Simulation summary

Formula, Symmetry, Theory, Remark, Result
Ta2MoCo6Al3, #123, r²SCAN, -, "near-Fermi-level density of states (DOS, window half-width ≈ 0.4 eV) 0.588 states/eV per atom"
CsHSb2MoO9, P21/c, PET-OMat-S (machine-learned potential), without LO-TO splitting, highest optical phonon frequency at Γ 2950 cm⁻¹